First-principles data

Calculations on Rb3AlF6 (#139) with evGW0@PBEsol yield a computed band-gap energy of 9.77 eV.

With r2SCAN-L, we obtain for L10 FeNi (-2.4% [001] uniaxial strain) a computed band-gap energy of 0.00 eV.

Calculations on ordered AlP0.5Sb0.5 (#43) (I-42d-ordered) with WC yield a computed band-gap energy of 1.12 eV.

Calculations on ScVTa2O8 (#3) with r2SCAN+SOC yield a computed band-gap energy of 0.70 eV.

With HSE06+D3, we obtain for C3H7NO2 (P-1) (at 1 GPa) a computed band-gap energy of 7.61 eV.

Calculations on MgBe2Zn2S5 (#160) with r2SCAN0 yield a computed band-gap energy of 4.89 eV.

Calculations on PPbF7 (#2) with GW (G₀W₀@PBEsol) yield a computed band-gap energy of 8.49 eV.

With DD-PBE0, we obtain for Cd3PCl3 (#6) a computed band-gap energy of 2.88 eV. As measured, Cd3PCl3 (phase not stated) has an optical gap of 2.7 eV (UV-visible absorption).